{"compound": "rhombohedral Y3ScO6", "space_group": "R-3, rhombohedral", "system": "point defect V(O), site 18f at 0.03 0.21 0.4", "method": "HSE06 hybrid DFT", "remark": "further charges may be stable", "(+2/+1) defect level above the top of the valence band [eV]": 3.22, "(+2/+1) defect level below the bottom of the conduction band [eV]": 2.97, "(+1/0) defect level above the top of the valence band [eV]": 4.23, "(+1/0) defect level below the bottom of the conduction band [eV]": 1.95, "(0/-1) defect level above the top of the valence band [eV]": 5.77, "(0/-1) defect level below the bottom of the conduction band [eV]": 0.42}
{"compound": "monoclinic zirconia", "system": "Ta(Zr)-Cl(O) pair", "method": "PBE0", "(+4/+2) defect level above the top of the valence band [eV]": 0.78, "(+2/+1) defect level above the top of the valence band [eV]": 4.49, "(+1/0) defect level above the top of the valence band [eV]": 4.94, "(0/-2) defect level above the top of the valence band [eV]": 5.42}
{"compound": "Sr2ZnS3", "space_group": "Pnma", "system": "interstitial H, in the growth that favours it most", "method": "r2SCAN with HSE06 band edges", "energy of defect formation with the Fermi level at the gap centre [eV]": 1.65}
{"compound": "CuPt-ordered InAs0.5P0.5", "space_group": "R3m, rhombohedral", "system": "point defect O(P)", "method": "r2SCAN+rVV10 with HSE06 band edges", "(+1/0) defect level above the top of the valence band [eV]": 0.79, "(+1/0) defect level below the bottom of the conduction band [eV]": 0.04}
{"compound": "rhombohedral BaTiF6 (barium hexafluorotitanate)", "space_group": "R-3m, rhombohedral", "system": "hole self-trapping", "method": "r2SCAN meta-GGA", "energy gain upon self-trapping [eV]": 1.45, "energy level above the valence band maximum [eV]": 3.62, "energy cost of the lattice distortion [eV]": 2.17, "hopping energy barrier E_hop [eV]": 0.05}
{"compound": "α-quartz silica", "space_group": "P3221, trigonal", "system": "F(i)-F(i) pair", "method": "r2SCAN meta-GGA", "remark": "the host may rearrange around F_i–F_i(0)", "metastable (0/-1) defect level above the top of the valence band [eV]": 2.40}
{"compound": "RbCdCl3", "space_group": "Pnma", "system": "interstitial Rb", "method": "HSE06 hybrid DFT", "remark": "further charges may be stable", "(+1/0) defect level above the top of the valence band [eV]": 4.18, "(+1/0) defect level below the bottom of the conduction band [eV]": 0.93}
{"compound": "monoclinic ordered Hf0.5Zr0.5O2", "space_group": "Pc, monoclinic", "system": "Ga(Hf)-Al(Hf) pair, an ordered alloy", "method": "r2SCAN meta-GGA", "remark": "some electrons of Al_Hf–Ga_Hf(-4) may be the host's own; Al_Hf–Ga_Hf(-4) may not be converged", "metastable (-3/-4) defect level above the top of the valence band [eV]": 4.12}
{"compound": "cubic BaSrAuAs", "space_group": "F-43m, cubic", "system": "(331)-oriented surface, outermost layer a half layer of Au, subsurface Ba, from the bulk band edges", "method": "HSE06 hybrid DFT", "EA [eV]": 2.30}
{"compound": "cubic BaTaF7", "space_group": "Pa-3, cubic", "system": "point defect Hf(Ta)", "method": "r2SCAN with HSE06 band edges", "luminescence band width at 300 K for capture of an electron by the defect with charge 0 [eV]": 0.94}
{"compound": "cubic CaF2 (calcium fluoride)", "space_group": "Fm-3m, cubic", "system": "point defect V(F)", "method": "HSE06 hybrid DFT", "(+1/0) defect level above the top of the valence band [eV]": 7.66, "(+1/0) defect level below the bottom of the conduction band [eV]": 1.79, "(0/-1) defect level above the top of the valence band [eV]": 8.55, "(0/-1) defect level below the bottom of the conduction band [eV]": 0.90}
{"compound": "GaAlP2", "space_group": "R3m", "system": "P vacancy, site 3a at 0 0 0.62, in the growth that favours it most", "method": "r2SCAN with HSE06 band edges", "remark": "further charges may be stable", "formation energy in the +3 charge state with the Fermi level at the valence band maximum [eV]": 1.18, "formation energy in the +2 charge state with the Fermi level at the valence band maximum [eV]": 1.57, "formation energy in the +1 charge state with the Fermi level at the valence band maximum [eV]": 1.88, "formation energy in the 0 charge state with the Fermi level at the valence band maximum [eV]": 3.09, "formation energy in the -1 charge state with the Fermi level at the valence band maximum [eV]": 4.36, "formation energy in the -2 charge state with the Fermi level at the valence band maximum [eV]": 6.47}
{"compound": "monoclinic Mn2CrSbO6", "space_group": "P21/c, monoclinic", "system": "(010)-oriented surface, outermost layer 2 O, subsurface MnO, from the bulk band edges", "method": "HSE06 hybrid DFT", "EA [eV]": 2.71}
{"compound": "cubic KY3F10", "system": "point defect H(i), in the growth that favours it most", "method": "r2SCAN with HSE06 band edges", "energy of defect formation with the Fermi level at the gap centre [eV]": 0.73}
{"compound": "Zr5Ge2.25Pt0.75", "space_group": "P63/mcm, hexagonal", "system": "random mixed crystal", "method": "r2SCAN meta-GGA", "formation energy [eV per atom]": -0.85}
{"compound": "tetragonal Sr2IrPd3Sn4", "space_group": "P-4m2, tetragonal", "system": "(101)-oriented surface, outermost layer a half layer of Sr, subsurface PdSn and, on the other side, outermost layer a half layer of Sr, subsurface IrSn", "method": "r2SCAN meta-GGA", "average surface formation energy [J/m²]": 0.96, "isotropic part of the mean tensile surface stress [N/m]": 0.6}
{"compound": "Ag2In2Se3S", "space_group": "C2", "system": "Cr on In's site", "method": "r2SCAN+rVV10 with HSE06 band edges", "no-phonon line energy for electron trapping by the defect in charge state +1 [eV]": 0.67, "dFC (electron capture, initial charge state +1) [eV]": 0.25, "mean phonon energy ħω for electron capture at q = +1 [meV]": 26, "lower bound on the electron–phonon coupling strength (Huang–Rhys S) for electron capture at defect charge +1": 9.6, "classical activation energy for non-radiative electron capture by a centre of charge +1 [eV]": 0.18, "PL band maximum ħω_max for radiative capture of a CBM electron in charge state +1 [eV]": 0.43}
{"compound": "Na5Nd4Si4O16F", "space_group": "I-4", "system": "F vacancy", "method": "r2SCAN with HSE06 band edges", "remark": "further charges may be stable", "FWHM at 300 K of the luminescence from hole capture by a centre of charge 0 [eV]": 0.72}
{"compound": "YMoO4", "space_group": "C2/c", "system": "(11-1) surface, ending in half a plane of O over Mo", "method": "r2SCAN+U", "on-site magnetic moment μ of the outermost Mo atoms [μB]": 0.41}
{"compound": "monoclinic hafnium molybdate", "space_group": "C2/c, monoclinic", "system": "point defect N(O), site 8f at 0.13 0.46 0.66, in the growth that favours it most", "method": "r2SCAN with HSE06 band edges", "formation energy in the +3 charge state with the Fermi level at the valence band maximum [eV]": -1.17, "formation energy in the +2 charge state with the Fermi level at the valence band maximum [eV]": 0.20, "formation energy in the -1 charge state with the Fermi level at the valence band maximum [eV]": 6.24}
{"compound": "tetragonal Ba2Pd4In3Sn", "space_group": "P-4m2, tetragonal", "system": "(001)-oriented surface, outermost layer Pd, subsurface InSn and, on the other side, outermost layer Ba, subsurface In", "method": "r2SCAN meta-GGA", "average surface formation energy [J/m²]": 0.86, "isotropic part of the mean tensile surface stress [N/m]": -0.6}
{"compound": "CuAu-type In0.5Ga0.5As", "system": "V(Ga)-S(As) pair, an ordered alloy", "method": "HSE06 hybrid DFT", "remark": "S_As–v_Ga(0) may not be converged; v_Ga can rearrange into a lower defect", "binding energy of the complex for S(As)^{+1} + V(Ga)^{-1} ⇌ (S(As)-V(Ga))^{0} (energy cost of separating the pair) [eV]": 0.87}
{"compound": "brannerite-type CuV2O6", "space_group": "C2/m", "system": "(110) surface, ending in O over O and V", "method": "r2SCAN meta-GGA", "outward relaxation of surface O atoms relative to the slab center [angstrom]": 0.13}
{"compound": "monoclinic Cu6Sn5", "system": "copper interstitial migration, path: the easiest", "method": "r2SCAN on a learned potential's paths", "diffusion barrier [eV]": 1.20}
{"compound": "tetragonal SrWO4 (strontium tungstate)", "space_group": "P4/nbm, tetragonal", "system": "point defect V(O)", "method": "r2SCAN with HSE06 band edges", "0–0 transition energy for hole capture starting from charge state +1 [eV]": 2.83, "Franck–Condon relaxation energy on hole trapping by the +1 charge state [eV]": 1.41, "average phonon energy for hole capture in charge state +1 [meV]": 50, "lower bound on the electron–phonon coupling strength (Huang–Rhys S) for hole capture at defect charge +1": 28.2, "classical barrier for nonradiative hole capture in charge state +1 [eV]": 0.36, "emission maximum assuming radiative hole capture by a center of charge +1 [eV]": 1.42}
{"compound": "tetragonal HoCuSb2", "space_group": "P4/nmm, tetragonal", "system": "neutral point defect V(Cu), Cu-rich", "method": "r2SCAN meta-GGA", "E_form [eV]": 0.16}
{"compound": "4H-silicon carbide", "system": "Si(C)-Ga(Si) pair", "method": "HSE06 hybrid DFT", "remark": "Ga_Si–Si_C can rearrange into a lower defect", "binding energy of the complex for Ga(Si)^{-1} + Si(C)^{+1} ⇌ (Ga(Si)-Si(C))^{0} (energy cost of separating the pair) [eV]": 0.91, "binding energy of the complex for Ga(Si)^{-1} + Si(C)^{0} ⇌ (Ga(Si)-Si(C))^{-1} (energy cost of separating the pair) [eV]": -0.21}
{"compound": "tetragonal Cd4TeSe2S", "space_group": "I-42m, tetragonal", "system": "point defect V(Te), in the growth that favours it most", "method": "r2SCAN+rVV10 with HSE06 band edges", "remark": "further charges may be stable", "energy of defect formation with the Fermi level at the gap centre [eV]": 1.33}
{"compound": "Ga2O3 (gallium oxide)", "system": "vacancy-mediated nitrogen diffusion on the oxygen sublattice, β-phase, 1+ charge state", "method": "RPA+ on r2SCAN's orbitals", "remark": "this method missed its lab check", "energy barrier to migration along [0 1 0] [eV]": 2.34}
{"compound": "orthorhombic Cu2ZnGeSe2S2", "space_group": "Pmn21, orthorhombic", "system": "point defect Cr(Zn)", "method": "r2SCAN with HSE06 band edges", "remark": "further charges may be stable", "(+1/0) defect level above the top of the valence band [eV]": 0.60, "(+1/0) defect level below the bottom of the conduction band [eV]": 0.85, "(0/-1) defect level above the top of the valence band [eV]": 1.25, "(0/-1) defect level below the bottom of the conduction band [eV]": 0.21}
{"compound": "Ba2LaSbO6", "space_group": "R-3", "system": "(01-12) surface, ending in 2 O over LaSb, from the bulk band edges", "method": "r2SCAN meta-GGA", "VBM depth below vacuum [eV]": 5.24}
{"compound": "monoclinic Zn2Ge2As3P", "space_group": "C2, monoclinic", "system": "point defect Li(Zn)", "method": "HSE06 hybrid DFT", "(0/-1) defect level above the top of the valence band [eV]": 0.02, "(0/-1) defect level below the bottom of the conduction band [eV]": 1.33}